DFT results

| Formula | Space group | Functional | Remark | Result |
|---|---|---|---|---|
| orthorhombic K2InI3 | Immm, no. 71 | r2SCAN+rVV10 | - | hole mass (along b) 0.26 m_e; hole mass (along a) 4.4 m_e |
| tetragonal K4TlBr5 | I4/m, no. 87 | r2SCAN+rVV10 | - | field gradient Vzz (K) -0.122 ×10²¹ V/m²; field gradient's asymmetry (K) 0.39; quadrupole coupling size (K) 0.178 MHz; highest NQR line (K) 0.091 MHz; field gradient Vzz (Tl) -2.15 ×10²¹ V/m²; field gradient's asymmetry (Tl) 0.00 |
| rhombohedral LaPd4Zn2Al | R-3m, no. 166 | r2SCAN meta-GGA | - | interband ε2 (0.5 eV) 79; interband ε2 (0.75 eV) 66; interband ε2 (1 eV) 42; interband ε2 (1.25 eV) 28; interband ε2 (1.5 eV) 21; interband ε2 (2 eV) 9.3 |
| monoclinic ordered SrSn0.5Ge0.5 | P21/m, no. 11 | r2SCAN meta-GGA | - | formation energy -0.7 eV per atom |
| monoclinic K2NaRuF6 | P21/c, no. 14 | r2SCAN meta-GGA | - | energy above hull 0.0 meV/atom; cohesive energy 4.08 eV/atom; density 3.60 g/cm³ |
| tetragonal AlVAsO6 | P42nm, no. 102 | r2SCAN+U | - | computed least direct gap slope with log volume -0.71 eV; log moment slope with log volume 0.50; hydrostatic bulk modulus 248 GPa |
| cubic Au3HfTe4 | P-43m, no. 215 | r2SCAN+rVV10 | - | absorption of a small sphere in water (400 to 700 nm) 8.2 μm²/μm³; absorption of a small sphere in water (700 to 1350 nm) 7.4 μm²/μm³ |
| orthorhombic CsK2PdO2 | Pnnm, no. 58 | r2SCAN+rVV10 | - | electrons per atom (filled shells, O 2p) 5.1; band centre from the valence band top (filled shells, O 2p) -2.66 eV |
| tetragonal La3AuIn2 | P4/mmm, no. 123 | r2SCAN meta-GGA | - | reflectance (450 nm) 56 %; reflectance (550 nm) 61 %; reflectance (633 nm) 62 %; reflectance (650 nm) 61 % |
| rhombohedral Ba3YIrO6 | R-3c, no. 167 | r2SCAN shifted to the HSE06 gap | - | refractive index at 589 nm (across c) 2.16; refractive index at 589 nm (along c) 2.30 |
| TaV5W6 | Immm | r2SCAN meta-GGA | - | formation energy -0.1 eV per atom |
| rhombohedral La6Zn7 | R-3m, no. 166 | r2SCAN meta-GGA | - | electrons per atom (filled shells, La 5d) 2.7; band centre from the Fermi level (filled shells, La 5d) -1.40 eV; electrons per atom (filled shells, La 4f) 0.2; band centre from the Fermi level (filled shells, La 4f) -0.83 eV; electrons per atom (filled shells, Zn 3d) 10; band centre from the Fermi level (filled shells, Zn 3d) -7.22 eV |
| monoclinic CaBi2O4 | C2/m, no. 12 | r2SCAN+rVV10 | - | electrons per atom (filled shells, Bi 6s) 1.7; band centre from the valence band top (filled shells, Bi 6s) -8.27 eV; electrons per atom (filled shells, Bi 6p) 1.5; band centre from the valence band top (filled shells, Bi 6p) -3.23 eV; electrons per atom (filled shells, O 2p) 5.1; band centre from the valence band top (filled shells, O 2p) -2.09 eV |
| orthorhombic V2Fe3Rh3 | Pmmm, no. 47 | r2SCAN meta-GGA | - | colour CIELAB (L*) 85; colour CIELAB (a*) -2; colour CIELAB (b*) -1; colour CIELAB (C*) 2 |
| tetragonal Pt6AlSn | P4/mmm, no. 123 | r2SCAN meta-GGA | - | mean interband ε2 from 800 to 2500 nm 24 |
| tetragonal protactinium diantimonide | P4/nmm, no. 129 | r2SCAN+rVV10 | - | elastic constant (C11) 139 GPa; elastic constant (C12) 74.6 GPa; elastic constant (C13) 48.6 GPa; elastic constant (C33) 133 GPa; elastic constant (C44) 40.9 GPa; elastic constant (C66) 79.3 GPa |
| tetragonal Ba2SrOsO6 | I4/m, no. 87 | r2SCAN meta-GGA | - | mean Bader charge (Ba) 1.59 e; mean Bader charge (Sr) 1.58 e; mean Bader charge (Os) 2.57 e; mean Bader charge (O) -1.22 e |
| triclinic AgSeS5 | P-1, no. 2 | r2SCAN+rVV10 | - | formation energy 0.1 eV per atom |
| tetragonal CaRu2Zn2C | P4/mmm, no. 123 | r2SCAN meta-GGA | - | nearest neighbours (Ru–C) 2.04 Å; nearest neighbours (Zn–Zn) 2.44 Å; nearest neighbours (Ca–C) 2.76 Å |
| La2Ni2Ge | Immm | r2SCAN meta-GGA | metallic, and in good metals electrons carry most of the heat | bulk over shear modulus 3.51; longitudinal sound speed 3.94 km/s; transverse sound speed 1.79 km/s; mean sound speed 2.02 km/s; Debye temperature 221 K; minimum lattice thermal conductivity 0.56 W/(m K) |
| CaIrZn4 | Pmma | r2SCAN meta-GGA | - | colour CIELAB (L*) 84; colour CIELAB (a*) -4; colour CIELAB (b*) 13; colour CIELAB (C*) 14 |
| rhombohedral YIn(BO3)2 | R-3, no. 148 | r2SCAN meta-GGA | - | electrons per atom (filled shells, B 2p) 1.0; band centre from the valence band top (filled shells, B 2p) -4.28 eV; electrons per atom (filled shells, O 2p) 4.9; band centre from the valence band top (filled shells, O 2p) -2.62 eV |
| tetragonal CoNi15Ge4 | P4/mmm, no. 123 | r2SCAN meta-GGA | - | site moments (Co) 2.14 μB |
| orthorhombic Rb2MgH3F | Immm, no. 71 | r2SCAN meta-GGA | - | field gradient Vzz (Rb) 0.88 ×10²¹ V/m²; field gradient's asymmetry (Rb) 0.63; quadrupole coupling size (Rb) 2.83 MHz; highest NQR line (Rb) 1.50 MHz; field gradient Vzz (Mg) -1.16 ×10²¹ V/m²; field gradient's asymmetry (Mg) 0.04 |